Ru(acac)3 adsorbed on β-Si3N4(0001) with 6.0 NH2 and 6.0 NH per nm², coverage 0.67 per nm², intact; RPBE-D3//r2SCAN+rVV10 (remark: not checked against measurements); adsorption energy E$_{ads}$ (negative = exothermic) -1.01 eV
aqueous species In(NO$_3$)$_2$(H$_2$O)$_4$⁺, octahedral, singlet, ligand bound by 2 O; ligand, in any protonation state: nitrate; B3LYP-D4/C-PCM with 12 explicit outer waters; ⟨r(In–O_lig)⟩ 2.233 angstrom; mean In–O(water) bond distance 2.184 angstrom; n$_{HB}$ donated to outer-shell waters 7; number of hydrogen bonds accepted from outer-sphere water molecules 6
adsorbate-free Si(001)-(2x1), band of the rock of PH2 bonded to Ge (one mode per cell) at the reacting site after the step PH3(g) → PH2* + H* (at the two atoms of one dimer (bare Ge and bare Ge)), 2.4 nm² cell; rev-vdW-DF2 (remark: not checked against measurements; the product may have lower forms); out-of-plane IR intensity per cell 2.0 km/mol
Hf(NMe2)4 adsorbed on TiN(111), with a full layer of O in the places of the next N, and H on one O in three, coverage 0.62 per nm², reacted: HfC8H27N4 (with H3 from the surface, on O); vdW-DF2 (remark: not checked against measurements; an idealized termination; other products may be lower); reaction energy for chemisorption from the gas, with reaction at the surface (negative = exothermic) -2.47 eV
AlCpI adsorbed on Al-terminated Al3Ti(110); rev-vdW-DF2 (remark: this method missed its lab check); formation energy w.r.t. Al(s) + CH$_4$(g) + HI(g) + H$_2$(g) 3.09 eV
F-precovered Rh(111) (9.9 F per nm²) with adsorbed NH$_2$NH, 1.01 nm² cell; r2SCAN+rVV10//rev-vdW-DF2 (remark: the same calculation in rev-vdW-DF2 missed its lab check on clean surfaces; the slab's lower magnetic state isn't used); ΔE$_{form}$ (ref. NH$_3$(g) and H$_2$(g)) -0.41 eV; weakening of adsorption relative to the clean surface (positive if weaker) -0.83 eV
ion-pair production in the gas phase (e + BCl$_2$(NSi$_2$H$_6$) → BCl$_2$⁺ + NSi$_2$H$_6$⁻ + e); CCSD(T)//ωB97X-D3(BJ) (remark: not checked against measurements); 0 K thermochemical threshold energy 10.18 eV
an O vacancy near the interface of amorphous Al2O3 on amorphous InGa3Zn2O8, 2.6 Å into the amorphous InGa3Zn2O8 from interface 1, total charge 0, reaction: the O vacancy + H2 → 2 H on its cations; hybrid DFT (HSE06) (remark: one path at one site in one model; not checked against measurements); initial-state energy relative to the isolated neutral site and gas-phase H$_2$ 0.44 eV; energy at the top of the minimum-energy path relative to the unreacted neutral site and isolated H$_2$ 1.54 eV; energy of the reaction-path end point relative to the neutral site and H$_2$ at infinite separation 0.26 eV
(101) surface of α-cristobalite SiO$_2$ with 4.9 Q³ silanols/nm², band of the Si-O stretch of OH bonded to Si (mixed with the motion of the slab's own bonds; bend of OH bonded to Si; 2 modes per cell) at the reacting site after the step O-H* + SiH2I2 → O-SiH2I* + HI, 1.6 nm² cell; DFT-PBEsol (remark: not checked against measurements; the product may have lower forms; rough, from few k-points); in-plane infrared intensity I$_x$ + I$_y$ per cell 39 km/mol
cobalt cluster containing 3 atoms, supported on titanium(0001), lowest flat-lying form; DFT-PBEsol (remark: includes a change of the slab's own moment; the program warned about an electronic state; the slab's magnetism may be an artefact; its magnetic state differs between methods); minimum Co–Co distance within the cluster 2.51 angstrom; shortest interatomic distance to Ti in the surface 2.18 angstrom; cluster net spin magnetic moment from Hirshfeld analysis 0.0 Bohr magnetons; binding energy of the cluster to the surface, relative to the free cluster in the same frozen geometry (positive if bound) 13.05 eV
freestanding ($\bar{1}$11)-oriented monoclinic ZrO$_2$ (P21/c) thin film with a thickness of 6 cation layers, bare, doped with 1 Al for Zr and 1 interstitial H per 44 Å² cell, dopants in the middle layers; one-shot HSE06 on r2SCAN+rVV10 orbitals and geometries (remark: not checked against measurements; the k-mesh can miss a band edge); ionization energy of the surface with the higher vacuum level 7.60 eV; ionization energy of the surface with the lower vacuum level 7.38 eV; E$_{EA}$ on the high-vacuum-level side of the film 2.57 eV; depth of the conduction band minimum below the lower of the two surface vacuum levels 2.35 eV; calculated bandgap (counting any surface states) 5.03 eV
HCl attack on Ge(OH)$_3$-F with Ge–F cleavage in water, 3 further explicit waters, etchant at 1 mol/L, its parts already together, associative path; PBE0-D3(BJ)/SMD//B3LYP-D4 (remark: this method missed its lab check; the change with temperature is unreliable); log10(k$_{Eyring}$/s⁻¹) per bond at 80 °C with 1 mol/L pre-associated etchant 6.9
initially bare anatase TiO2(101), after adsorbing 5.2 HCl per nm², removal of one surface atom as H2O(g), 1.16 nm² cell; HSE06//r2SCAN+rVV10 (remark: not checked against measurements; an upper bound); removal energy at the easiest site found, with any ligands taken from the surface 1.36 eV
gas-phase reaction AlMeCl2(NHMe2) → AlMeCl2 + HNMe2; a collision-limit estimate on CCSD(T)//PBE0-D3(BJ) (remark: not checked against measurements); upper bound on log10(k∞/s⁻¹) at 200 °C 1.3; upper bound on log10(k∞/s⁻¹) at 300 °C 4.3; upper bound on log10(k∞/s⁻¹) at 400 °C 6.4
amorphous InGaZnO4 (cooled at 270 K/ps), O atom (bonded to 2 Ga and 2 Zn; 3.93 Å from the defect) at an O vacancy (charge +2; the missing O was bonded to 2 In, 1 Ga and 1 Zn; nearest metals In at 2.3 Å, Zn at 2.5 Å, In at 3.0 Å, Ga at 3.3 Å and Ga at 3.4 Å); LAK on r2SCAN geometries (remark: such values missed their lab check; a learned potential made the glass; includes a lasting rearrangement of the glass); ¹⁷O quadrupole coupling constant (C_Q) 3.21 MHz
Rh(C2H4)2Cp adsorbed on Si-terminated MnP-type RhSi(011) (axes b < a < c); rev-vdW-DF2 (remark: this method missed its lab check on binding energies); harmonic free energy of adsorption at 10 Pa and 200 °C 0.46 eV; harmonic free energy of adsorption at 10 Pa and 300 °C 0.74 eV; harmonic free energy of adsorption at 10 Pa and 400 °C 1.02 eV
a-GaZnO (Ga:Zn = 1:2), Zn atom (neighbours O at 1.91, 1.92, 1.95 and 2.12 Å; nearest metal Zn at 2.75 Å), defect-free, quenched sample 2; LAK ΔSCF on r2SCAN geometries (remark: not checked against measurements; a learned potential made the glass); XPS chemical shift ΔE$_b$ of the Zn 2p level relative to its mean in the defect-free film -0.08 eV
the aqueous cleavage of the Si-H bond of SiH(GeH3)F-H (a cluster model of SiGe) by water, 3 further explicit waters, in pure water, associative path; DLPNO-CCSD(T)/CBS//B3LYP-D4 plus ωB97M-V/SMD solvation (remark: this method missed its lab check; the change with temperature is unreliable); log10 of the per-bond transition state theory rate in s⁻¹ at 80 °C in pure H2O -1.2; log10 of the per-bond transition state theory rate in s⁻¹ at 160 °C in pure H2O 0.0
aqueous-phase ligand exchange between [As(OH)$_3$] and H$_3$PO$_4$ yielding [As(H$_2$PO$_4$)(OH)$_2$] + H$_2$O, ligand, in any protonation state: phosphate; PBE0-D3(BJ)/SMD//B3LYP-D4 with no outer waters (remark: not checked against measurements, and ωB97M-V/SMD's mean absolute error on binding constants is 8.1 log units); log10 equilibrium constant (25 °C) 0.3
hexagonal BN, P$_{B}$; DD-RSH-CAM; photoluminescence linewidth at 300 K for recombination of a conduction-band electron with the defect in charge state +1 0.82 eV
aqueous [LaF5]²⁻, trigonal bipyramidal, singlet; ωB97M-V/SMD//B3LYP-D4 with no outer waters; E$_{HOMO}$ -11.024 eV; lowest unoccupied molecular orbital (LUMO) energy (state may be diffuse) 0.728 eV; implicit-solvent free energy of solvation -837.3 kJ mol⁻¹; dipole moment about the center of mass 0.22 D
anatase polymorph of TiO$_2$ with 1 O-site vacancy and substitution of 2 Ti by Ga per 8 formula units, lowest arrangement found, stress-free; DFT (LDA) (remark: the same calculation in r2SCAN+rVV10 missed its lab check; the anatase cell is probably only metastable; these methods wrongly put other TiO2 phases below rutile); total energy with respect to the rutile phase -30.7 meV per formula unit
gaseous OAc⁺, singlet, rearranged, cation of: the neutral radical of the acetato ligand; ωB97X-D3(BJ); shortest C–H interatomic distance 1.086 angstrom; carbon–carbon distance 2.469 angstrom; shortest C–O interatomic distance 1.128 angstrom
the gas-phase reaction SiH2Br2 + HF → SiH2FBr + HBr; CCSD(T)//PBE0-D3(BJ); heat of reaction at 298 K (ΔH, negative if exothermic) -47.7 kJ mol⁻¹
gas-phase EI fragmentation pathway Al(GeH3)Cl2 + e⁻ → [AlCl2]⁺ + GeH3 + 2e⁻; CCSD(T)//ωB97X-D3(BJ) (remark: not checked against measurements); 0 K thermochemical threshold energy 10.81 eV
gaseous CFBrI⁺, cation of: bromofluoroiodomethyl radical; ωB97M-V//ωB97X-D3(BJ); GS spin multiplicity 1
T-phase (P42/nmc) HfO$_2$ (001) film with 4 layers of metal ions and vacuum on both sides, indexed on a 3.6 × 3.6 × 5.2 Å cell, with 2 × (O replaced by 2 F) on each face per 25 Å² cell; r2SCAN on r2SCAN+rVV10 geometries (remark: not checked against measurements; the film left that phase as it relaxed, and what it became depends on the search); excess energy normalised to surface area, averaged over both sides, taking the crystal and free HF and H$_2$O at 0 K as zero -1.457 J m-2; energy above the monoclinic bulk (space group P21/c), with HF and H$_2$O referenced to the free molecules at 0 K -430.5 meV per cation; E(products) − E(reactants) per O replaced by 2 F when the clean slab reacts with HF and liberates H$_2$O -2.323 eV; magnitude of the vacuum-level offset between the two faces 0.01 eV
monoclinic (P21/c) Hf0.5Zr0.5O2 with Bi on 18.8% of the cation sites and compensating vacancies on 4.69% of the O sites, stress-free, one quasi-random Hf13Zr13Bi6O61 cell; hybrid DFT (HSE06) (remark: not checked against measurements); pseudocubic lattice parameter, shortest axis 5.207 angstrom; intermediate pseudocubic lattice constant 5.248 angstrom; max(a$_{pc}$, b$_{pc}$, c$_{pc}$) 5.414 angstrom
amorphous Al2O3 on amorphous In3GaZn2O8, Ga atom (bonded to 5 O at 1.88 to 2.06 Å; 4.1 Å into the amorphous In3GaZn2O8 from the interface) in a stack; HSE06 ΔSCF (remark: atoms' shifts narrowly missed their lab check; one small model of the interface); E$_B$ − ⟨E$_B$⟩ for Ga 2p (average taken inside the amorphous In$_3$GaZn$_2$O$_8$) -0.10 eV
reaction NiCp(NO)(g) + 4 SiHCl3(g) + 4 H2(g) → NiSi(s) + CpH(g) + 3 SiCl2(g) + 6 HCl(g) + NH3(g) + H2O(g); r2SCAN+rVV10//rev-vdW-DF2 (remark: this method missed its lab check, putting depositions too far uphill); reaction energy (electronic) 5.63 eV; Gibbs free energy of reaction at 200 °C and 1 bar partial pressure of each gas 3.37 eV; Gibbs free energy of reaction at 300 °C and 1 bar partial pressure of each gas 2.84 eV; Gibbs free energy of reaction at 400 °C and 1 bar partial pressure of each gas 2.32 eV
Σ27 (552)[1-10] symmetric tilt grain boundary in fcc Al; RPBE (remark: the same calculation in r2SCAN missed its lab check); GB energy 0.482 J m-2
amorphous SiO2 with one OH group to six Si (modelled as Si36O75H6), reaction Si-OH + H2O → Si-OH + H2O of one molecule with one Si-OH bond, at one 1.6 Å bond picked as typical, with the attacked Si bonded to 4 O, and the leaving O to 1 H and 1 Si at an angle of 126° to the bond; rev-vdW-DF2 on r2SCAN+rVV10 geometries (remark: barely checked against measurements; the glass is a bond-switching model; probably about 0.2 eV too low, to judge by coupled cluster on molecules); transition state energy E$_{TS}$ (referenced to the free gas and pristine glass) 0.83 eV